When the etch step *NH + HBr(g) → Br (held as an anion, near the surface but with no covalent bond to it) + *NH-H (HBr splitting its H-Br bond) on GaN(10-10) surface with one NH2 on every surface Ga atom and one H on every surface N atom (0.99 nm² cell) is calculated with r2SCAN+rVV10 (remark: the saddle covers only a later part of the step; the saddle may be that of another motion; charges from the smooth valence density), the sum of the Bader charges of the atoms from the gas phase at the TS is -0.23 e.